According to DD-RSH-CAM, interstitial As in B4C (space group Cm) (remark: the guest may have taken a host atom's site) has a nearest-neighbour As–B distance, charge state +3 of 1.89 Å and a nearest-neighbour As–B distance, charge state +1 of 1.87 Å.
At the HSE level, a substitutional As impurity at the N site (AsN) in c-BN shows a nearest-neighbour As–B distance, charge state +2 of 1.82 Å, an arsenic displacement from the lattice site in the +2 charge state of 0.09 Å, a nearest-neighbour As–B distance, charge state +1 of 1.82 Å and an arsenic displacement from the lattice site in the +1 charge state of 0.05 Å.